First-principles data

According to transition-state theory on rev-vdW-DF2//r²SCAN+rVV10, the reaction OH* + BuPO3H2 → O2P(OH)Bu* + H2O (BuPO3H2 = butylphosphonic acid) on methyl-terminated amorphous SiO2 with residual OH (2.8 Si-CH3 and 1.4 OH per nm²), a model of SiOCH (10 Pa gas pressure, 1.45 nm² cell) (remark: this method missed its lab check on sticking probabilities; one patch of a glass that a learned potential made; the slab may have a lower form) has an E_a(from adsorbed state, 250 °C) in the Arrhenius rate law of 0.81 eV, a log10 of the rate constant from the adsorbed state in s⁻¹ at 250 °C of 4.0, a decadic logarithm of the reverse reaction rate constant, k in s⁻¹, at 250 °C of 7.8 and a decadic logarithm of the reaction probability per incident molecule at 250 °C of -4.9.